{"compound": "gas-phase reaction Ti(N(CH3)2)4 → TiH(N(CH3)2)3 + CH3NCH2", "method": "r²SCAN+rVV10//PBE0-D3(BJ)", "remark": "not checked against measurements", "ΔH_rxn at 298 K [kJ mol⁻¹]": 198.2}
{"compound": "brookite TiO2 with 1 Al for Ti and 1 F for O in 8 formula units", "system": "lowest arrangement found, stress-free", "method": "HSE06 on r²SCAN+rVV10 geometries", "remark": "the same calculation in r2SCAN+rVV10 missed its lab check; these methods wrongly put other TiO2 phases below rutile; the brookite cell's phonons weren't tested", "energy difference ΔE relative to the rutile structure [meV per formula unit]": -28.1}
{"compound": "dried amorphous SiO2, with strained, exposed Si and 1.4 free OH per nm²", "system": "reaction O-H* + SnCl4 → O-SnCl3* + HCl, 1.45 nm² cell, gas at 10 Pa", "method": "transition-state theory on ωB97M-V//r²SCAN+rVV10", "remark": "r2SCAN+rVV10 missed its lab check on sticking probabilities; one patch of a glass that a learned potential made; the slab has a lower form; with estimated vibrations", "common logarithm of the forward reaction rate coefficient (per second, from the adsorbed state) at 250 °C": 1.9}
{"compound": "ClF₃ adsorbed on silicon (100)-(2×1) terminated with one Cl per dimer atom", "system": "coverage 0.85 per nm², reacted: split into Cl (on Si) and 3 × F (on Si), 3 Cl-F bonds opened", "method": "RPBE-D3//r²SCAN+rVV10", "remark": "not checked against measurements; other products may be lower", "ΔE_ads, reactive, from the gas phase (exothermic < 0) [eV]": -9.29}
{"compound": "the gas-phase reaction [AlH2Me]2 → 2 AlH2Me", "method": "PBE0-D3(BJ)", "remark": "not checked against measurements", "dissociation enthalpy at 298 K [kJ mol⁻¹]": 154.7, "ΔS of reaction at T = 298 K and p = 1 bar [J/(mol K)]": 159}
{"compound": "AlN(0001) with 3/4 ML NH₂ and 1/4 ML NH₃ on the top-layer Al atoms", "system": "(cyclopentadienyl)tris(dimethylamido)hafnium adsorbed, 1.00 nm² cell, gas at 10 Pa", "method": "transition-state theory on rev-vdW-DF2//r²SCAN+rVV10", "remark": "not checked against measurements; the polar slab has an unscreened field", "log10 of the fractional coverage of physisorbed or chemisorbed intact molecules in equilibrium with the gas at 250 °C, not counting reactions": -9.7}
{"compound": "otherwise clean Si(001)-2×1 with one Sb atom occupying the closest equivalent top site that is not bonded to the site", "system": "reaction H* + H* → H2(g) (recombinative desorption) at the two atoms of one dimer (Si-H and Si-H), 2.36 nm² cell", "method": "r²SCAN+rVV10", "remark": "not checked against measurements", "reaction energy to the separated products [eV]": 2.13, "ΔE(ads. products), pre-desorption reaction energy [eV]": 2.09, "product desorption energy [eV]": 0.04}
{"compound": "gaseous silicon tetrachloride (SiCl4)", "system": "Si atom (bonded to 4 Cl), isolated molecule", "method": "RPBE ΔSCF on r²SCAN+rVV10 geometries", "Si 2p3/2 CEBE (vs. vacuum, calibrated to one measured line) [eV]": 109.91, "Si 2p3/2 chemical shift referenced to the silicon atom bonded to 4 H in the free SiH₄ molecule [eV]": 2.81}
{"compound": "Pca2₁ Hf₀.₅Zr₀.₅O₂ with Lu on 12.5% and Ta on 12.5% of the cation sites", "system": "stress-free, one quasi-random Hf12Zr12Lu4Ta4O64 cell, uniform polarization reversal through the tetragonal structure", "method": "r²SCAN+rVV10", "saddle-point volume per cation site [Å³]": 33.75, "calculated band gap (at the transition state) [eV]": 4.13}
{"compound": "GaAs (gallium(III) arsenide)", "space_group": "F4̄3m, No. 216", "system": "Ga-site Mg at a perfect (undissociated) screw dislocation, Burgers vector 1/2⟨110⟩, line along ⟨110⟩, core structure: glide set, reconstructed with a double period, one defect per 16.0 Å of line", "method": "HSE06 on r²SCAN geometries", "remark": "not checked against measurements", "lowest-formation-energy charge state in the dislocation core, E_F at midgap [e]": -1, "most stable charge state in the bulk with the Fermi level at mid-gap [e]": -1, "charge transition level ε(+1/-1) at the dislocation core, relative to the bulk VBM [eV]": 0.43}
{"compound": "amorphous In-Zn oxide (In:Zn = 2:1)", "system": "O atom (bonded to 3 In; to 4 In without the defect; 2.43 Å from the defect) at an O vacancy (charge +2; the missing O was bonded to 3 In; nearest metals In at 2.2 Å, In at 2.2 Å, In at 2.8 Å, In at 3.3 Å and In at 3.6 Å)", "method": "DFT (r2SCAN)", "remark": "such values missed their lab check; a learned potential made the glass; includes a lasting rearrangement of the glass; the sign means little, as η is near 1", "C_Q(¹⁷O) [MHz]": -4.85, "quadrupolar asymmetry parameter η_Q": 0.91}
{"compound": "near-interface oxygen vacancy in a-Al₂O₃/a-InGaZnO₄", "system": "2.4 Å into the amorphous InGaZnO4 from interface 1, at a site bonded to 2 Ga + 1 Zn", "method": "HISS", "remark": "one site in one model; the glass itself may hold the carrier; a nearby site is lower; a lower state of another sort isn't counted; not converged with the cell's size; a lower structure may be missing; the same calculation in HSE06 missed its lab check", "thermodynamic transition level ε(+2/0) relative to the valence band maximum of amorphous InGaZnO₄ [eV]": 3.25}
{"compound": "gas-phase reaction SiBr2I2 → SiBr2I + I", "method": "ωB97M(2)//PBE0-D3(BJ)", "ΔH_rxn at 298 K [kJ mol⁻¹]": 285.4}
{"compound": "CoAl (cobalt aluminide)", "space_group": "Pm3̄m, No. 221", "system": "free-standing [110] NW (diameter 0.85 nm), 20 atoms per repeat, as Al10Co10, 300 K, current along the wire", "method": "r²SCAN on rescaled PBEsol geometries", "remark": "not checked against measurements; very sensitive to the Fermi level", "ballistic-limit conductance (chemical potential shift Δμ = -0.2 eV) [G₀]": 4.84, "ballistic-limit conductance (chemical potential shift Δμ = -0.1 eV) [G₀]": 3.45, "ballistic-limit conductance (chemical potential shift Δμ = +0.1 eV) [G₀]": 2.44, "ballistic-limit conductance (chemical potential shift Δμ = +0.2 eV) [G₀]": 3.34}
{"compound": "thermal ALD of Ru on Ru(0001) from Ru(PhEt)(chd), then O2", "system": "doses: 10 Pa for 2 s then 100 Pa for 10 s, with 5 s purges, PhEt: ethylbenzene, chd: 1,3-cyclohexadiene", "method": "a mean-field microkinetic model on r²SCAN+rVV10//rev-vdW-DF2 (worse than guessing on published processes)", "remark": "this model missed its lab check; the model has no sink for the precursor's carbon, so any that stays limits growth; self-limited growth, with solid RuO2 favoured", "net Ru GPC at 300 °C [atoms/nm²]": 2.3}
{"compound": "regular Si-O bond near the interface of monoclinic HfO2(001) on amorphous SiO2", "system": "0.6 Å into the amorphous SiO2 from interface 1, total charge 0, reaction: Si-O + H2 → Si-H + H-O", "method": "r²SCAN + transition-state theory with a kT/h prefactor", "remark": "one path at one site in one model; the bonds that change differ from those named; may include a change elsewhere in the stack; more than one step, with one saddle converged; not checked against measurements", "decadic logarithm of the forward rate constant in 1/s, corrected for zero-point energy, at 125 °C": -19.5, "decadic logarithm of the forward rate constant in 1/s, corrected for zero-point energy, at 400 °C": -6.0, "log10 of the ZPE-corrected reverse rate constant in s⁻¹ at 125 °C": -3.0, "log10 of the ZPE-corrected reverse rate constant in s⁻¹ at 400 °C": 3.7}